Computed values

rev-vdW-DF2 predicts that SO$_{2}$ adsorbate on a distorted, bare cubic TaN(100) slab (molecular adsorbate, areal density 0.65 nm⁻²) (remark: the same calculation in r2SCAN+rVV10 missed its lab check; distant slab atoms move, so it may depend on the cell's size; the thin slab distorts; the surface is metastable, as it has a lower form) has an adsorption energy (negative if bound) of -3.46 eV.
r²SCAN+rVV10 gives HfCl$_{4}$ on GaN(0001) with 0.75 F per top Ga atom (molecular adsorbate, areal density 0.95 nm⁻²) (remark: not checked against measurements; the slab has an unscreened polarization field; a bond of the surface opens) an adsorption energy (negative if bound) of -3.06 eV.
RPBE//rev-vdW-DF2 gives Ru(EtCp)(dmpd) adsorbed on Ru(10-11) (dmpd: 2,4-dimethylpentadienyl) (remark: the same calculation in rev-vdW-DF2 missed its lab check) an adsorption energy E$_{ads}$ (negative = bound) of 0.75 eV and a formation energy referenced to solid Ru and gas-phase CH$_{4}$ and H$_{2}$ of 16.89 eV.
rev-vdW-DF2//r²SCAN+rVV10 predicts that Hf(OtBu)4 adsorbed on 4H-SiC(0001), with one OH on each top Si atom (molecular adsorbate, areal density 0.56 nm⁻²) (remark: not checked against measurements; an idealized termination) has an adsorption energy (negative if bound) of -0.73 eV.
HSE06-D3//r²SCAN+rVV10 predicts that AlMe3 adsorbed on a free monolayer of WS2 (molecular adsorbate, areal density 0.72 nm⁻²) (remark: not checked against measurements; counts from the monomer, though the vapour can be largely dimers) has an adsorption energy (negative if bound) of -0.80 eV.
rev-vdW-DF2//r²SCAN+rVV10 predicts that H$_{2}$S adsorbed on hydroxylated α-Al$_{2}$O$_{3}$(1$\bar{1}$02), with 4.1 terminal OH and 4.1 bridging OH per nm² (molecular adsorbate, areal density 0.82 nm⁻²) (remark: not checked against measurements; at best metastable, as a reacted form is lower in r2SCAN+rVV10) has an adsorption energy (negative if bound) of -0.84 eV.
ωB97M-V//r²SCAN+rVV10 predicts that AlMe3 adsorbed on hydroxylated monoclinic HfO2(-111), with 2.3 terminal OH and 2.3 bridging OH per nm² (molecular adsorbate, areal density 0.76 nm⁻²) (remark: not checked against measurements; counts from the monomer, though the vapour can be largely dimers) has an adsorption energy (negative if bound) of -2.16 eV.
HSE06-D3//r²SCAN+rVV10 gives Si(OEt)4 adsorbed on Si(100)-(2×1), with one H on each dimer atom (molecular adsorbate, areal density 0.85 nm⁻²) (remark: not checked against measurements) an adsorption energy (negative if bound) of -0.71 eV.